Simulation summary

* monoclinic ZrSi2N4 (space group P21/m, no. 11): PBEsol mean bond length between the Zr site and its 4 nearest neighbours 2.054 angstrom